DFT results

Formula; Space group; Functional; Remark; Magnetic moment [μB/atom]
LaRh6P4; P-6; DFT-r2SCAN; -; 0.0
Ac2SbTe; I41/amd, #141; DFT-PBEsol; -; 0.0
BaRhGa; P4/nmm; DFT-r2SCAN; -; 0.0
1T-titanium disulfide; P-3m1, #164; vdW-DF-cx; -; 0.0
palladium hydride (Pd8H); F-43m, #216; DFT-r2SCAN; -; 0.3
neodymium arsenate; I41/amd, #141; DFT-PBEsol; 4f moments left out; 0.0
intermetallic RhInSn; F-43m, #216; DFT-r2SCAN; -; 0.0
BaSrMgSi2; Amm2; DFT-r2SCAN; -; 0.0
cerium iridium antimonide (CeIrSb); Pnma, #62; DFT-PBEsol; -; 0.0
barium zincate; Cmcm, #63; DFT-r2SCAN; -; 0.0
Ba4Ge4H; Pmm2, #25; r2SCAN+rVV10; -; 0.0
intermetallic SrLaCu4; P6/mmm, #191; DFT-r2SCAN; -; 0.0
MoNbO5Cl; P21, #4; r2SCAN+rVV10; -; 0.0
potassium bismuth copper telluride (KBi2CuTe4); P2/m, #10; DFT-r2SCAN; -; 0.0
wolframite-type scandium niobate; P2/c, #13; DFT-r2SCAN; -; 0.0
alpha-pentalithium aluminate; -; DFT-r2SCAN; -; 0.0